When AsH<sub>5</sub>O<sub>10</sub>P<sub>2</sub> (P-1, #2) is calculated with r2SCAN+D3(BJ), the enthalpy of mixing ΔH<sub>mix</sub> from the P-1 end members H<sub>5</sub>As<sub>3</sub>O<sub>10</sub> and H<sub>5</sub>P<sub>3</sub>O<sub>10</sub> is -55.29 meV/atom.